We ran r²SCAN+rVV10 on MgWMo2Se6 [P-1] (NSP calculation) and found that its ΔH_f is -0.7 eV/atom.
We ran r²SCAN on Ca2OSe [Pmmm] and found that its ΔH_f is -2.7 eV/atom.
We ran r²SCAN on InGe3N5 [Cc] and found that its ΔH_f is 0.0 eV/atom.
We ran r²SCAN on Cs3Mn2Se4 [C2/c] and found that its ΔH_f is -1.2 eV/atom.
When Nb3Pd4C3 [P3] is calculated with r²SCAN, the ΔH_f is -0.3 eV/atom.
We ran r²SCAN on ScHfPt6 [R-3m] and found that its ΔH_f is -1.1 eV/atom.
We ran r²SCAN+rVV10 on P2O2Te [P1] and found that its ΔH_f is -1.1 eV/atom.
We ran r²SCAN on YCoSn [P4/nmm] and found that its ΔH_f is -0.5 eV/atom.